Computed values

According to r2SCAN+rVV10 on rescaled r2SCAN geometries, N trapped at a vacancy in Ag [Fm-3m] (N next to 5 Ag, including the vacancy's formation, N taken from N2 gas) (remark: not checked against measurements; a site further from the vacancy may bind it more) has a heat of solution without zero-point correction of 3.89 eV and a solution energy E<sub>sol</sub> with r²SCAN ZPE of 3.87 eV. At the DFT-r2SCAN level, an extra Y atom in amorphous LaAlO3 (charge +3, Fermi level at mid-gap, mean over cells' lowest sites) (remark: not checked against measurements; a learned potential made the glass) shows a heat of solution relative to bulk Y of -4.18 eV and a solution energy relative to a free Y atom of -8.29 eV.